Simulation summary

We ran PET-MAD-S 1.6 (machine-learned potential) on Sc2TiRu3Si3 [Amm2] and found that its Voigt–Reuss–Hill shear modulus is 95.65 GPa, its VRH-averaged elastic modulus E is 240.1 GPa, its Hill-averaged Poisson ratio is 0.255, its polycrystalline P-wave velocity is 6.694 km s⁻¹, its isotropic aggregate V_S is 3.839 km s⁻¹ and its Debye temperature Θ_D from the average sound velocity is 515.6 K.
We ran DFT (r2SCAN) on Sr₂BrCl₃ [P4̄m2] and found that its Voigt–Reuss–Hill shear modulus is 12.71 GPa, its VRH-averaged elastic modulus E is 34.10 GPa, its Γ-point frequency of the computational cell's topmost phonon branch is 192.7 cm^-1, its ΔH_mix relative to SrCl₂ (Fm3̄m) and SrBr₂ (Fm3̄m) is 11.71 meV per atom, its Hill-averaged Poisson ratio is 0.342 and its polycrystalline P-wave velocity is 3.970 km s⁻¹.
When Sr₂Fe₂MnCoSi₄ [C222] is calculated with SevenNet-0 (machine-learned potential), the Voigt–Reuss–Hill shear modulus is 32.61 GPa, the VRH-averaged elastic modulus E is 82.45 GPa, the Γ-point frequency of the computational cell's topmost phonon branch is 384.5 cm^-1, the ΔH_mix relative to SrFeCoSi₂ (I4̄m2) and SrFeMnSi₂ (I4̄m2) is 1.849 meV per atom, the Hill-averaged Poisson ratio is 0.264 and the polycrystalline P-wave velocity is 4.532 km s⁻¹.
We ran PET-OMat-S+D3(BJ) (machine-learned potential) on Cs₃KAg₂Sb₂ [Pm] and found that its Voigt–Reuss–Hill shear modulus is 5.97 GPa, its VRH-averaged elastic modulus E is 15.92 GPa, its Γ-point frequency of the computational cell's topmost phonon branch is 187.5 cm^-1, its ΔH_mix relative to K₂AgSb (Cmcm) and Cs₂AgSb (Cmcm) is 11.91 meV per atom, its Hill-averaged Poisson ratio is 0.334 and its polycrystalline P-wave velocity is 2.244 km s⁻¹.
When InAlPSb [P4̄m2] is calculated with DFT (LDA), the Voigt–Reuss–Hill shear modulus is 31.45 GPa, the VRH-averaged elastic modulus E is 81.10 GPa, the single-crystal elastic constant C11 is 114.4 GPa, the single-crystal elastic constant C12 is 29.71 GPa and the single-crystal elastic constant C13 is 49.57 GPa.
We ran SevenNet-0 (machine-learned potential) on CaOsO4 [I41/a] and found that its Voigt–Reuss–Hill shear modulus is 36.16 GPa, its VRH-averaged elastic modulus E is 94.01 GPa, its Hill-averaged Poisson ratio is 0.300, its polycrystalline P-wave velocity is 4.596 km s⁻¹, its isotropic aggregate V_S is 2.457 km s⁻¹ and its Debye temperature Θ_D from the average sound velocity is 342.3 K.
When TiCr₂SiC₄ [P3m1] is calculated with SevenNet-0 (machine-learned potential) (remark: doubtful: it relaxed to a cell whose proportions differ from the given one's by over 8%), the Voigt–Reuss–Hill shear modulus is 31.48 GPa, the VRH-averaged elastic modulus E is 90.26 GPa, the single-crystal elastic constant C11 is 274.9 GPa, the single-crystal elastic constant C12 is 170.8 GPa, the single-crystal elastic constant C13 is 220.0 GPa and the single-crystal elastic constant C33 is 293.7 GPa.
We ran MACE-MPA-0 (machine-learned potential) on CsGeSbBr₆ [P312] and found that its Voigt–Reuss–Hill shear modulus is 4.15 GPa, its VRH-averaged elastic modulus E is 11.04 GPa, its single-crystal elastic constant C11 is 17.35 GPa, its single-crystal elastic constant C12 is 9.22 GPa, its single-crystal elastic constant C13 is 7.10 GPa and its single-crystal elastic constant C33 is 16.28 GPa.
We ran DFT-PBEsol on rock-salt SrSe and found that its Voigt–Reuss–Hill shear modulus is 29.24 GPa, its VRH-averaged elastic modulus E is 72.25 GPa, its single-crystal elastic constant C11 is 106.8 GPa, its single-crystal elastic constant C12 is 14.84 GPa, its single-crystal elastic constant C44 is 21.43 GPa and its Γ-point frequency of the computational cell's topmost phonon branch is 148.8 cm^-1.
When Zr₃TiPb₂O₄ [Amm2] is calculated with DFT-PBEsol (remark: doubtful), the Voigt–Reuss–Hill shear modulus is 49.40 GPa, the VRH-averaged elastic modulus E is 128.5 GPa, the Γ-point frequency of the computational cell's topmost phonon branch is 578.4 cm^-1, the ΔH_mix relative to Zr₂PbO₂ (I4/mmm) and Ti₂PbO₂ (I4/mmm) is 9.956 meV per atom, the Hill-averaged Poisson ratio is 0.300 and the polycrystalline P-wave velocity is 4.506 km s⁻¹.
When low quartz (SiO₂) (pressure: 1.5 GPa) is calculated with PET-OMAD-S (machine-learned potential), the Voigt–Reuss–Hill shear modulus is 36.40 GPa, the VRH-averaged elastic modulus E is 82.50 GPa, the single-crystal elastic constant C11 is 73.61 GPa, the single-crystal elastic constant C12 is 15.42 GPa, the single-crystal elastic constant C13 is 14.74 GPa and the single-crystal elastic constant C33 is 104.0 GPa. In the lab, SiO2 (alpha quartz, P3121) at ambient pressure shows a C33 of 107.2 GPa (single crystal). In the lab, SiO2 (quartz, P3121) at ambient pressure shows a shear modulus of 45 GPa (isotropic polycrystalline average) and a Young's modulus of 76 GPa (single crystal, whisker, along whisker axis). In the lab, SiO2 (quartz, trigonal, P3121) at ambient pressure shows a C11 of 86.8 GPa (single crystal, 298 K). In the lab, SiO2 (α-quartz, P3121) at ambient pressure shows a C12 of 7.04 GPa (single crystal, constant electric field) and a C13 of 11.93 GPa.
We ran PET-OMAD-S (machine-learned potential) on Hg₆ZnS₂Se₅ [R3m] and found that its Voigt–Reuss–Hill shear modulus is 14.91 GPa, its VRH-averaged elastic modulus E is 40.90 GPa, its single-crystal elastic constant C11 is 76.89 GPa, its single-crystal elastic constant C12 is 41.69 GPa, its single-crystal elastic constant C13 is 38.31 GPa and its single-crystal elastic constant C33 is 88.23 GPa.
When In2Al4AsSb5 [P3m1] is calculated with PET-OMat-S (machine-learned potential), the Voigt–Reuss–Hill shear modulus is 23.70 GPa, the VRH-averaged elastic modulus E is 60.51 GPa, the single-crystal elastic constant C11 is 79.26 GPa, the single-crystal elastic constant C12 is 29.23 GPa, the single-crystal elastic constant C13 is 24.61 GPa and the single-crystal elastic constant C33 is 90.73 GPa.
When CsKSe [F4̄3m] is calculated with MACE-MPA-0+D3(BJ) (machine-learned potential), the Voigt–Reuss–Hill shear modulus is 5.85 GPa, the VRH-averaged elastic modulus E is 15.05 GPa, the single-crystal elastic constant C11 is 24.37 GPa, the single-crystal elastic constant C12 is 5.40 GPa, the single-crystal elastic constant C44 is 4.19 GPa and the Hill-averaged Poisson ratio is 0.286.
We ran PET-OMat-S (machine-learned potential) on Nb₃VAu₃ [P6̄m2] (remark: not the ground state) and found that its Voigt–Reuss–Hill shear modulus is 31.16 GPa, its VRH-averaged elastic modulus E is 87.78 GPa, its Γ-point frequency of the computational cell's topmost phonon branch is 281.1 cm^-1 and its Hill-averaged Poisson ratio is 0.409.
We ran PET-OMat-S (machine-learned potential) on MgPt₄ZnSb [P4/mmm] and found that its Voigt–Reuss–Hill shear modulus is 51.42 GPa, its VRH-averaged elastic modulus E is 137.9 GPa, its single-crystal elastic constant C11 is 191.1 GPa, its single-crystal elastic constant C12 is 134.9 GPa, its single-crystal elastic constant C13 is 112.8 GPa and its single-crystal elastic constant C33 is 195.7 GPa.